DFT results

crystal; symmetry; case; method; density of states within about 0.2 eV of the Fermi energy [states/eV per atom]; spin polarization around the Fermi energy [%]; largest atomic spin magnetic moment [Bohr magnetons]
KFe2As2; I4/mmm; +1% uniaxial strain along [100]; DFT-r2SCAN; 0.622; -32.49; 1.355